According to LDA, Al₃As₂Sb (Cm, No. 8) (+3% biaxial strain in the (001) plane) has a volume of 25 Å³/atom.
According to PBEsol, AgAuSn (I4/mmm, No. 139) (-1.5% uniaxial strain along [110]) has a volume of 20 Å³/atom.
According to PBE+U, LiMnZr₂F₁₁ (C2/m, No. 12) has a volume of 14 Å³/atom.
According to SevenNet-0 (machine-learned potential), CdMg3S4 (Amm2) has a volume of 25 Å³/atom.